Simulation summary

Formula, Space group, System, Functional, Remark, Result
TiN (titanium(III) nitride), "Fm-3m, #225", "Sb diffusion via vacancies, substitutional on the N site, paired with V_N", PBEsol on r2SCAN geometries, not checked against measurements, "vacancy–solute binding energy, positive for attraction 0.24 eV"
gaseous PO2Cl, -, name: chlorodioxophosphorus, G0W0@ωB97X-D3(BJ)//ωB97X-D3(BJ), not checked against measurements, "binding energy of the occupied level numbered 10 from the HOMO, degenerate sets counted once 27.7 eV; binding energy of the occupied level numbered 11 from the HOMO, degenerate sets counted once 31.5 eV; binding energy of the occupied level numbered 12 from the HOMO, degenerate sets counted once 33.0 eV"
atomic H adsorbed on Si-terminated CoSi2(111) precovered with 2.7 Me-amd per nm², -, "1.49 nm² cell, Me-amd: N,N'-dimethylacetamidinate", rev-vdW-DF2, this method missed its lab check on clean surfaces; the layer rearranges into a lower form than its reference; the clean surface's cell may differ in width, change in adsorption energy relative to the clean surface (positive = weaker binding) 0.05 eV
hydroxylated (0001) surface of α-Al2O3 with a bridging OH density of 15.3 nm⁻², -, "C atom (in a molecule with no bond to the surface; bonded to 2 H, N and C; one of 4 alike) of intact adsorbed SiH2(NEt2)2, coverage 0.73 × 10¹⁴ cm⁻²", PBEsol ΔSCF on r2SCAN+rVV10 geometries, not checked against measurements, "C 1s binding energy shift relative to the C bonded to 2 H, N and C in SiH2(NEt2)2 vapor -1.13 eV"